r²SCAN+rVV10 gives a free-standing (001) film of 12 cation layers cut from polar orthorhombic (Pca21) HfO2 (polar axis c, with 1 × (OH⁻ added on the positive face and H⁺ added on the negative face) per 26 Å² cell) (remark: not checked against measurements) a CN_eff (cation layer 1 from the polarization's positive face) of 5.5, a CN_eff (cation layer 2 from the polarization's positive face) of 6.8, a CN_eff (cation layer 3 from the polarization's positive face) of 6.8, a CN_eff (cation layer 4 from the polarization's positive face) of 6.8, a CN_eff (cation layer 5 from the polarization's positive face) of 6.8 and a CN_eff (cation layer 6 from the polarization's positive face) of 6.8. r²SCAN+rVV10 predicts that a substrate-free ZrO2 film with a thickness of 8 cation layers, cut parallel to the (011) plane of the polar Pca21 crystal (Ps along c, 2 × (OH⁻ on the + face, H⁺ on the − face) adsorbed per cell of area 38 Å²) (remark: not checked against measurements) has a CN_eff (cation layer 1 from the polarization's positive face) of 5.4, a CN_eff (cation layer 2 from the polarization's positive face) of 6.6, a CN_eff (cation layer 3 from the polarization's positive face) of 6.6, a CN_eff (cation layer 4 from the polarization's positive face) of 6.9, a CN_eff (cation layer 5 from the polarization's positive face) of 6.9 and a CN_eff (cation layer 6 from the polarization's positive face) of 6.7. r²SCAN+rVV10 gives a slab model of the monoclinic Hf0.5Zr0.5O2 (010) surface (P21/c, free-standing, 6 cation layers) (alternating Hf and Zr planes, 1 O per surface per 27 Å² cell replaced by 2 F each) (remark: not checked against measurements) an ECN of cation layer 1 from the higher-vacuum-level face of 6.0, an ECN of cation layer 2 from the higher-vacuum-level face of 6.7, an ECN of cation layer 3 from the higher-vacuum-level face of 6.8, an ECN of cation layer 4 from the higher-vacuum-level face of 6.7, an ECN of cation layer 5 from the higher-vacuum-level face of 6.8 and an ECN of cation layer 6 from the higher-vacuum-level face of 6.0.